tetragonal iron aluminum boride (Fe$_4$Al$_3$B$_2$) [P4/mmm], Pt atom occupying a Fe lattice site (14-fold site), 1 out of 16 / SevenNet-0 (machine-learned potential) / substitution energy: 0.0 eV
tetragonal magnesium lanthanum germanide (Mg$_3$La$_4$Ge) [P4/mmm], Cd atom occupying a Mg lattice site (14-fold site), 1 out of 12 / LDA (remark: doubtful: it includes the strain energy of another functional's geometry) / substitution energy: -0.5 eV
tetragonal hafnium titanium niobium nitride (HfTi$_2$NbN$_4$) [P4mm], Cr atom occupying a Ti lattice site (site 1 of 2), 1 out of 8 / HSE06 (remark: doubtful: it includes the strain energy of another functional's geometry) / substitution energy: 2.7 eV
triclinic SnCsTe$_2$S [P$\bar{1}$], Sb atom occupying a S lattice site, 1 out of 6 / LDA (remark: doubtful: it includes the strain energy of another functional's geometry) / substitution energy: 1.9 eV